Within ωB97M-V//r2SCAN+rVV10, HexSH adsorbed on amorphous SiO2 with 4.1 F per nm² (intact molecule, surface coverage 0.69 nm^-2) (remark: not checked against measurements; one small patch, and a learned potential made the glass; the surface is metastable, as it has a lower form) is found to have an adsorption energy, negative when adsorption is favourable of -0.71 eV.